Simulation summary

At the transition-state theory with Eckart tunneling on ωB97M-V//ωB97X-D3(BJ) level, the gas-phase proton-transfer reaction TiCl3I + HI → TiCl2I2 + HCl (remark: this method missed its lab check on rates) shows a decadic logarithm of the reaction rate constant in cm³ per molecule per second at 100 °C in the high-pressure limit of -23.9, a decadic logarithm of the reaction rate constant in cm³ per molecule per second at 200 °C in the high-pressure limit of -21.6, a decadic logarithm of the reaction rate constant in cm³ per molecule per second at 300 °C in the high-pressure limit of -20.1 and a decadic logarithm of the reaction rate constant in cm³ per molecule per second at 400 °C in the high-pressure limit of -19.0.